First-principles data

Task: estimate the r2SCAN result for CuBSe₂ in No. 115.
Answer: ρ 5.68 g/cm^3, E_compound − E_competing phases 142 meV atom⁻¹ and cohesive energy (E_coh) 3.87 eV atom⁻¹

Q: What does HSE06 give for HfNbC₂ (hafnium niobium carbide) in No. 194?
A: The computed bandgap energy is 0.00 eV.

Q: What does r²SCAN+rVV10 give for arsenopyrite-type OsAsS?
A: The cell volume per atom is 16.4 Å3/atom.

Task: estimate the r2SCAN result for Pt₅Si₃ (platinum silicide) in No. 12.
Answer: bulk modulus K 163 GPa

Task: estimate the r²SCAN+rVV10 result for a (041)-oriented surface of K₂Cu₃Se₃ (potassium copper selenide) in No. 63 (remark: perhaps lowered by a distortion).
Answer: surface formation energy 0.32 J/m2

Task: estimate the r2SCAN result for Re7Ir in P-6m2.
Answer: elastic shear modulus 210 GPa and Young's modulus E 535 GPa

Q: What does Meep, on r²SCAN give for PrRe₂Al₂C (praseodymium rhenium aluminum carbide) in No. 123 (gap: HSE06, wavelength: 300, period: 100, width: 30, height: 150)?
A: The extinction ratio of the wire-grid polarizer at 300 nm is 28.1 dB and the WGP transmittance T at λ = 300 nm is 55 %.

Q: What does PET-MAD, harmonic, on a structure that the potential relaxed and DFT didn't give for K₃Pb₅ThF₁₇ (potassium lead thorium fluoride) in No. 6 (element: F)?
A: The minimum optical mode frequency at Γ from a machine-learning force field (MLFF, imaginary modes negative) is -25 cm⁻¹, the ω_max(Γ) (MLIP, no LO-TO splitting) is 455 cm⁻¹, the lowest vibrational wavenumber among modes that double the unit cell (machine-learned force field, negative when imaginary) is -24 cm⁻¹ and the MLIP minimum phonon frequency ω_min (negative if imaginary, otherwise 0) is -25 cm⁻¹.